{"formula": "Mg at the Rh(111)/TiN(111) coincidence interface with N-terminated TiN", "case": "solute at its lowest-energy site, one per 1.00 nm², with TiN strained -0.4% and -0.4% to fit a 16:13 surface-cell match at 13.9° rotation", "xc": "r²SCAN", "remark": "an idealized interface, with no sites tried inside the TiN", "shortest Mg-N distance from the solute [Å]": 2.14, "shortest Mg-Rh distance from the solute [Å]": 2.62, "Bader charge of the Mg solute [e]": 1.67, "Voronoi volume of the Mg solute [Å³]": 12.8}